{"compound": "bare Ru(0001)", "system": "reaction Ru(tmm)(CO)3 → Ru(tmm)(CO)2* + CO* (Ru(tmm)(CO)3 = tricarbonyl(trimethylenemethane)ruthenium) at a full inhibitor layer of acetylacetone (enol) (bound by Hacac → C5H7O2* + ½ H2; 2.5 per nm²), 1.57 nm² cell, gas at 10 Pa", "method": "transition-state theory on rev-vdW-DF2//r2SCAN+rVV10", "remark": "not checked against measurements; from a constrained structure, not a true saddle; the inhibitors move aside, over an unknown barrier; the top may be a constrained point on the way into the layer; with estimated vibrations", "log10(r_net / s⁻¹) per site at 150 °C, competing reactions neglected": -7.2, "log10(r_net / s⁻¹) per site at 250 °C, competing reactions neglected": -6.0, "log10(r_net / s⁻¹) per site at 350 °C, competing reactions neglected": -5.2}